Calculated properties

## Ni₄Co₃ (space group I4/mmm, tetragonal)
PBEsol+DMFT results
maximum dynamically screened moment of a d shell in the paramagnetic state: 1.042 Bohr magnetons
maximum instantaneous local moment of a d shell: 1.663 Bohr magnetons
ratio of the quasiparticle effective mass to the band mass: 2.309

## MgMnRu4Ga2 (space group P4/mmm), P4/mmm order with 100% unlike pairs
PBEsol+DMFT results
maximum dynamically screened moment of a d shell in the paramagnetic state: 2.764 Bohr magnetons
maximum instantaneous local moment of a d shell: 3.106 Bohr magnetons

## MnNbSe3 (space group P21/m), on the lattice of MnVSe3
PBEsol+DMFT results
maximum dynamically screened moment of a d shell in the paramagnetic state: 3.558 Bohr magnetons
maximum instantaneous local moment of a d shell: 3.731 Bohr magnetons

## full-Heusler GaCo₂Zr
PBEsol+DMFT results
maximum dynamically screened moment of a d shell in the paramagnetic state: 0.402 Bohr magnetons
maximum instantaneous local moment of a d shell: 1.441 Bohr magnetons
ratio of the quasiparticle effective mass to the band mass: 1.770

## GaCr₃C₂ (space group P6₃/mmc, hexagonal), +1% axial strain along [112̄0] at fixed cross-section
PBEsol+DMFT results
maximum dynamically screened moment of a d shell in the paramagnetic state: 0.560 Bohr magnetons
maximum instantaneous local moment of a d shell: 1.989 Bohr magnetons
ratio of the quasiparticle effective mass to the band mass: 1.487

## Pd₆RhCr (space group P4/mmm, tetragonal), under biaxial strain of -2% in the (110) plane
PBEsol+DMFT results
maximum dynamically screened moment of a d shell in the paramagnetic state: 4.086 Bohr magnetons
maximum instantaneous local moment of a d shell: 4.219 Bohr magnetons

## FeAg₂GeSe₄ (space group Pmn2₁, orthorhombic)
PBEsol+DMFT results
remark: not the ground state
maximum dynamically screened moment of a d shell in the paramagnetic state: 3.797 Bohr magnetons
maximum instantaneous local moment of a d shell: 3.854 Bohr magnetons

## In₃NiMn₂ (space group P4/mmm, tetragonal), (110)-plane biaxial strain: +3%, cell clamped out of plane
PBEsol+DMFT results
maximum dynamically screened moment of a d shell in the paramagnetic state: 3.415 Bohr magnetons
maximum instantaneous local moment of a d shell: 3.576 Bohr magnetons

## Sn₂Mn (space group I4/mcm, tetragonal), under biaxial strain of +1.2% in the (110) plane
PBEsol+DMFT results
maximum dynamically screened moment of a d shell in the paramagnetic state: 3.097 Bohr magnetons
maximum instantaneous local moment of a d shell: 3.352 Bohr magnetons

## ZrNiGeAs (space group P4/nmm, tetragonal), shear strain of +0.75% between the [110] and [001] directions
PBEsol+DMFT results
maximum dynamically screened moment of a d shell in the paramagnetic state: 0.135 Bohr magnetons
maximum instantaneous local moment of a d shell: 0.979 Bohr magnetons
ratio of the quasiparticle effective mass to the band mass: 1.246

## NiTi₃S₆ (space group R3̄, rhombohedral), under biaxial strain of +1.6% in the (0001) plane
PBEsol+DMFT results
maximum dynamically screened moment of a d shell in the paramagnetic state: 0.321 Bohr magnetons
maximum instantaneous local moment of a d shell: 1.499 Bohr magnetons
ratio of the quasiparticle effective mass to the band mass: 1.479

## WV₆Si (space group Pm3̄, cubic)
PBEsol+DMFT results
maximum dynamically screened moment of a d shell in the paramagnetic state: 0.165 Bohr magnetons
maximum instantaneous local moment of a d shell: 1.866 Bohr magnetons
ratio of the quasiparticle effective mass to the band mass: 1.226

## Sn₂InCo₄Sb (space group I4/mmm, tetragonal), same cell size and shape as Ag₄InSn₂Sb
PBEsol+DMFT results
maximum dynamically screened moment of a d shell in the paramagnetic state: 1.244 Bohr magnetons
maximum instantaneous local moment of a d shell: 1.702 Bohr magnetons
ratio of the quasiparticle effective mass to the band mass: 3.688

## FeLaSi₃ (space group I4mm, tetragonal), -3% [110] uniaxial strain
PBEsol+DMFT results
maximum dynamically screened moment of a d shell in the paramagnetic state: 0.160 Bohr magnetons
maximum instantaneous local moment of a d shell: 1.646 Bohr magnetons
ratio of the quasiparticle effective mass to the band mass: 1.196

## NiS₂ (space group P6₃mc, hexagonal)
PBEsol+DMFT results
maximum dynamically screened moment of a d shell in the paramagnetic state: 0.051 Bohr magnetons
maximum instantaneous local moment of a d shell: 1.038 Bohr magnetons
ratio of the quasiparticle effective mass to the band mass: 1.088

## Ba3SrCo2O9 (space group P-3m1), on the lattice of Ba3SrIr2O9
PBEsol+DMFT results
maximum dynamically screened moment of a d shell in the paramagnetic state: 1.963 Bohr magnetons
maximum instantaneous local moment of a d shell: 2.331 Bohr magnetons